Simulation summary

Calculations on V3O7 [No. 176] with PBE+U yield a formation energy of -2.35 eV/atom. Measurements on V3O7 (C2/c) find a formation enthalpy of -2327.9 kJ/mol, or -2.4127 eV/atom (298 K).
With r2SCAN+rVV10, we obtain for MnFeNi2Sb2 [No. 115] a formation energy of -0.23 eV/atom.
With r2SCAN+U+rVV10, we obtain for CrXeF6 [No. 14] a formation energy of -1.88 eV/atom.
With vdW-DF-cx, we obtain for TlCaI3 [No. 161] a formation energy of -1.20 eV/atom.
Calculations on SrPbF6 [R-3] with r2SCAN+rVV10 yield a formation energy of -2.93 eV/atom.
Calculations on ThSeS [No. 129] with r2SCAN+rVV10 yield a formation energy of -2.17 eV/atom.
Calculations on CuNi2O3 [No. 152] with r²SCAN yield a formation energy of -1.00 eV/atom.
With r²SCAN, we obtain for Er2Rh3Ga [No. 166] a formation energy of -0.96 eV/atom.
Calculations on Na3CuFe2O6 [No. 5] with r²SCAN yield a formation energy of -1.54 eV/atom.
With r²SCAN, we obtain for LiCaAlF6 [No. 182] a formation energy of -3.86 eV/atom.
With GGA-PBE, we obtain for PrP [No. 225] a formation energy of -1.54 eV/atom.
Calculations on ReP [No. 198] with r²SCAN yield a formation energy of -0.31 eV/atom.